DFT results

| Crystal | Symmetry | System | Theory | Remark | Result |
|---|---|---|---|---|---|
| second transition state in the aqueous oxidation of the Si-H bond of Si(GeH3)3-H (a cluster model of SiGe) by H2O2 with NH3 | - | 3 further explicit waters, etchant at 1 mol/L, its parts already together, multistep oxidation; at this point: H-O forms, Si-H breaks, O-O breaks and H transfer | B3LYP-D4/C-PCM | - | Si-H distance (bond to the leaving group) 1.584 Å; magnitude of the imaginary frequency 680 cm-1 |
| 4H-SiC | - | silver dopant on a silicon site, 4H polytype, charge -1, spin 1, on the hexagonal site of Si, about C3v symmetry, nucleus: Si with 4 C at 1.84 to 1.90 Å, 1.84 Å from the atom with the most spin, mean of 6 alike | HSE06 | - | net spin on the atom (in its Voronoi cell) 0.014 electrons; net s spin on the atom (in its PAW sphere) -0.002 electrons; net p spin on the atom (in its PAW sphere) -0.004 electrons; net d spin on the atom (in its PAW sphere) 0.010 electrons |
| the aqueous cleavage of the Si-O bond of Si(OH)-O at a corner of the cube Si8O12, whose other corners bear H (a cluster model of SiO2) by water (helped by H3PO4) | - | 3 further explicit waters, etchant at 1 mol/L, associative path | LC-ωPBE-D3(BJ)/SMD//B3LYP-D4 | this method missed its lab check | Gibbs energy barrier at 25 °C (largest rise from the reactants or any minimum reached first) 91.1 kJ/mol; log10 of the Eyring rate per bond in s⁻¹ (25 °C, 1 mol/L of etchant) -3.2 |
| (10-10)-oriented AlN whose outermost Al atoms each carry one NH2 and whose outermost N atoms each carry one H | - | surface N atom (bonded to 3 H and Al; donating an H bond to Br, donating an H bond to N; 0.1 Å above the adsorbate-free surface's top heavy atom) beside reacted HBr (split into Br (with no bond to the surface) and H (on N)), coverage = 1.08/nm2 | r2SCAN+rVV10 | other products may be lower | shortest bond length N-H 1.02 Å; longest bond length N-H 1.05 Å; bond length N-Al 1.93 Å; hydrogen-bond length from H to its acceptor (donated to N) 1.88 Å; hydrogen-bond length from H to its acceptor (donated to Br) 2.21 Å |
| amorphous form of InGaZnO4 | - | Zn atom (neighbours O at 1.91, 1.93 and 2.01 Å; nearest metal Zn at 2.90 Å; 2.15 Å from the defect) at an O vacancy with one H 3.5 Å away (charge 0; as H on metal; the missing O was bonded to 1 In, 1 Ga and 2 Zn; the metals nearest to the vacant site are Zn at 1.6 Å, Ga at 2.1 Å, Zn at 2.2 Å, Zn at 2.2 Å and Zn at 3.6 Å) | r2SCAN | not checked against measurements; a learned potential made the glass; the isotropic part lacks core polarization; this form is never the stable one in HSE06 | isotropic ⁶⁷Zn hyperfine coupling 15.5 MHz; principal ⁶⁷Zn hyperfine value (smallest in size) 12.5 MHz; principal ⁶⁷Zn hyperfine value (middle in size) 13.7 MHz; principal ⁶⁷Zn hyperfine value (largest in size) 20.4 MHz |
| initially bare α-quartz SiO2(0001), closed by siloxane bridges, after adsorbing 2.8 HCl per nm² | - | removal of one surface atom as H2O(g), 1.44 nm² cell | RPBE//r2SCAN+rVV10 | not checked against measurements; a rebuilt layer, which a real surface needn't reach; an upper bound | removal energy (at the easiest site found, with any ligands taken from the surface) 2.08 eV |
| surface reaction CH3CH2I_ads → C2H5_ads + I_ads on Ir(111) with 2.9 × 10¹⁴ cm⁻² of preadsorbed CH2CHCH2 | - | cell cross-section 1.03 nm^2 | harmonic transition-state theory on optB88-vdW//rev-vdW-DF2 | the same calculation in rev-vdW-DF2 missed its lab check on clean surfaces' barriers; the program warned about an electronic state; the layer rearranges into a higher form than its reference, and a lower one may exist; any barrier to entering the layer is left out | log10 of the reaction probability per collision from the gas (300 °C, if the layer doesn't block it) -1.6 |
| amorphous Ga-Zn oxide (Ga:Zn = 1:5) | - | Zn atom (bonded to 4 O; 3.75 Å from the defect) at interstitial H (charge +1; as a hydroxyl; nearest metals Zn at 2.3 Å, Zn at 2.3 Å, Zn at 2.4 Å, Zn at 2.6 Å and Zn at 2.9 Å) | r2SCAN | such values missed their lab check; a learned potential made the glass | quadrupole coupling C_Q of ⁶⁷Zn -25.9 MHz; field-gradient asymmetry η 0.82 |
| HfOF2 in amorphous form | - | ligand transfer F* + Al(CH3)3 → CH3* + AlF(CH3)2, which hands CH3 to a top Hf atom (originally bonded to 6 F), 1.39 nm^2 surface supercell | HSE06-D3(BJ)//r2SCAN+rVV10 | not checked against measurements; one site of one small amorphous model | adsorption energy before reaction (negative if bound) -1.46 eV; reaction energy (from the separated reactants to the separated products) 0.22 eV; reaction energy (from the separated reactants to the adsorbed products, before desorption) -1.75 eV; desorption energy of the gaseous product 1.97 eV |
| (O2)_i in amorphous In–Ga–Zn–O (In:Ga:Zn = 3:1:1) | - | averaged over sites neighbouring voids | r2SCAN | a learned potential made the glass; not checked against measurements, and a related check on crystals missed | transition level below conduction band (-1/-2) -0.01 eV |
| oxidation of the Ge–Si bond in the SiGe cluster model GeH2(SiH3)-SiH3 by H2O2 in aqueous solution | - | with 6 extra water molecules treated explicitly, 1 mol L⁻¹ etchant, oxidation via a multistep mechanism | LC-ωPBE-D3(BJ)/SMD//B3LYP-D4 | this method missed its lab check; a lower path may exist; ωB97M-V's barriers for Ge and SiGe are far above those from measured etch rates | Gibbs energy barrier at 25 °C (largest rise from the reactants or any minimum reached first) 149.9 kJ/mol; log10 of the Eyring rate per bond in s⁻¹ (25 °C, 1 mol/L of etchant) -13.5 |
| bare Rh(111) substrate | - | ordered monolayer of the thiol C11H24S (R-SH → RS* + ½ H2, R = undecyl), Γ = 5.36 molecules nm⁻², 1/cell | optB88-vdW on rev-vdW-DF2 geometries | not checked against measurements; noisy by about 0.05 eV | work function of the uncoated surface 5.47 eV |
| BN | F-43m, No. 216 | carbon–carbon defect pair (C_B–C_B), charge -1, spin 1/2, about C1 symmetry, nucleus: B with 4 N at 1.47 to 1.58 Å, 2.86 Å from the atom with the most spin | HSE06 | this charge is never the stable one | quadrupole coupling eQVzz/h of ¹¹B -0.89 MHz; field-gradient asymmetry η 0.25; net spin on the atom (in its Voronoi cell) 0.007 electrons; net s spin on the atom (in its PAW sphere) -0.002 electrons; net p spin on the atom (in its PAW sphere) -0.002 electrons |
| adsorbate-free Ru(0001) | - | band of the bend of CH bonded to two C and Ru (mixed with the C-C stretch of CH bonded to two C and Ru; the highest in wavenumber of 7 such; one mode per cell) at the reacting site after the step C5H5* → C5H4* + H* (earlier: Cp is adsorbed alone), supercell cross-section 1.0 nm² | r2SCAN+rVV10 | the product may have lower forms | share of the named motion in the band 76 % |
| Ta at the Rh(111)/α-quartz SiO2(0001) coincidence interface with O-terminated SiO2 | - | 1 solute per 0.81 nm², 13:4 surface unit cell match, twist angle 13.9°, SiO2 strain -1.5% and -1.5% | r2SCAN | this method missed its lab check; an idealized interface, with no sites tried inside the SiO2; may depend strongly on the coverage; the host has moments that may be an artifact; the fracture surfaces are metastable; the bare oxygen-rich face may have a lower form | Rice-Wang change in the work of separation per solute atom (negative if embrittling) (solute on the Rh fracture surface) 2.32 eV; change in the work of separation per area (solute on the Rh fracture surface) 0.46 J/m² |
| zinc-blende ZnS(110) with one H2S per top Zn, two thirds intact and one third split into SH and H | - | etch step *Zn + *SH + HCl(g) → *Zn-Cl + H2S(g) (HCl turning SH into H2S), 1.22 nm^2 surface supercell | RPBE//r2SCAN+rVV10 | not checked against measurements; the product is barely a minimum; the reference surface relaxed to a lower form | reaction energy (from the separated reactants to the adsorbed products, before desorption) 0.53 eV |